DFT results

When YMn2BC (space group Cm, monoclinic) is calculated with r²SCAN, the shortest Mn–C distance is 1.83 Å, the shortest Mn–B distance is 2.11 Å and the shortest Y–C distance is 2.46 Å.
We ran r2SCAN+rVV10 on Pd2S3 (space group Pmmn) and found that its ⟨V_Bader⟩(Pd) is 17.0 Å^3 and its ⟨V_Bader⟩(S) is 23.4 Å^3.
We ran r²SCAN on La6GaSn2 (space group P-62m, hexagonal) and found that its d ln μ/d ln V of the magnetic moment μ is 0.28 and its bulk modulus B is 44.6 GPa.
We ran r²SCAN on Sc3ZrO6 (space group P21/m, monoclinic) and found that its electron occupation of the 3d subshell per scandium atom is 1.2, its E_F-referenced center of mass of the occupied Sc 3d partial DOS is -6.48 eV, its electron occupation of the 4d subshell per zirconium atom is 2.1, its E_F-referenced center of mass of the occupied Zr 4d partial DOS is -5.49 eV, its electron occupation of the 2p subshell per oxygen atom is 5.0 and its E_F-referenced center of mass of the occupied O 2p partial DOS is -6.20 eV.
When Ba2Pt4Ga3Sb (space group P-4m2, tetragonal) is calculated with r²SCAN, the mean atoms-in-molecules (AIM) charge on Ba is 1.31 e, the mean atoms-in-molecules (AIM) charge on Pt is -1.11 e, the mean atoms-in-molecules (AIM) charge on Ga is 0.50 e and the mean atoms-in-molecules (AIM) charge on Sb is 0.32 e.
When CaMg3In4 (space group P4/mmm, tetragonal) is calculated with r²SCAN, the imaginary part of the dielectric constant due to interband transitions at 3 eV is 9.7 and the imaginary part of the dielectric constant due to interband transitions at 5 eV is 2.2.
We ran r²SCAN on Ba2Mg4In3Sn (space group P-4m2, tetragonal) and found that its V_zz at the Ba nucleus is 3.02 ×10²¹ V/m², its EFG asymmetry (Ba) is 0.69, its magnitude of C_Q(Ba) is 17.2 MHz, its highest-frequency Ba NQR line is 9.28 MHz, its V_zz at the Sn nucleus is -16.0 ×10²¹ V/m² and its EFG asymmetry (Sn) is 0.00.
When Tl2PaI4Br2 (space group C2/m, monoclinic) is calculated with r2SCAN+rVV10, the Pa-site μ_spin magnitude (incl. SOC) is 0.89 μ_B and the net spin magnetisation including spin-orbit coupling is 0.94 μB per formula unit.
We ran r²SCAN on NaSrCd2F8 (space group Pmmm, orthorhombic) and found that its PDOS(E_F) of strontium 4d orbitals per eV per atom of Sr is 0.012, its PDOS(E_F) of cadmium 4d orbitals per eV per atom of Cd is 0.32 and its PDOS(E_F) of fluorine 2p orbitals per eV per atom of F is 0.78.
We ran r2SCAN+U shifted to the HSE06 gap on Li5Ni3Sn2O10 (space group P-1) and found that its direct-transition absorption onset at α = 10 × 10⁴ cm⁻¹ is 1.56 eV and its ideal solar cell efficiency for a 0.5 μm thick absorber with direct absorption only is 27.8 %.
When Mg3RuIr2Sn3 (space group P-62m, hexagonal) is calculated with r²SCAN, the unscreened Drude plasma energy is 4.35 eV, the lowest bare plasma energy over all polarisations is 3.49 eV, the lowest plasmon energy is 16.98 eV, the −Re(ε)/Im(ε) at a wavelength of 633 nm is 0.14, the absorptance averaged over the solar spectrum in the opaque limit is 43 % and the fraction of daylight transmitted by a 10-nm-thick film is 33 %.
We ran r2SCAN+rVV10 on CsSrDyBr6 (space group P-31c, trigonal) and found that its electron density-of-states effective mass is 13 m_0, its conduction band effective density of states N_c at 300 K is 1.1e+21 cm^-3, its energy distance from the lowest conduction band to the next is 0.00 eV, its valence-band hole effective mass is 8.3 m_0, its valence-band density-of-states effective mass is 15 m_0 and its N_v at 300 K is 1.4e+21 cm^-3.
We ran r²SCAN on YNi2Al (space group Pmma) and found that its reflectivity (450 nm) is 54 %, its reflectivity (550 nm) is 56 %, its reflectivity (633 nm) is 60 % and its reflectivity (650 nm) is 62 %.
When C11H9BrN4S (space group Pc, monoclinic) is calculated with r2SCAN+rVV10, the energy above hull (E_hull) is 324 meV per atom, the crystal binding energy relative to isolated atoms is 4.90 eV/atom and the density is 1.84 g/cm³.
When Zr5Ru4Rh (space group P4/mmm, tetragonal) is calculated with r²SCAN, the V_zz at the Rh nucleus is -2.06 ×10²¹ V/m² and the EFG asymmetry (Rh) is 0.00.
When K2PdTe2 (space group Immm) is calculated with r2SCAN+rVV10, the shear modulus is 11.5 GPa, the E-modulus is 30.1 GPa, the Poisson ratio is 0.31, the density is 4.58 g/cm³, the bulk modulus B is 26.0 GPa and the universal anisotropy index A^U is 4.1.